V4CdO10 in Amm2, +1.5% uniaxial strain along [001], other dimensions held by GGA-PBEsol → computed band gap 0.00 eV
RhFeP2 in P21/m by GGA-PBEsol → V/N 12.2 Å3/atom